Computed values

FeO6RuSr(11-20) surface (P312), t_film = 5.0 Å; DFT-r2SCAN; VBM depth below vacuum 6.0 eV
Ca3N2 (P-3m1), (11-20) surface, 5.8 Å film; DFT-HSE06; E_vac − E_CBM 2.2 eV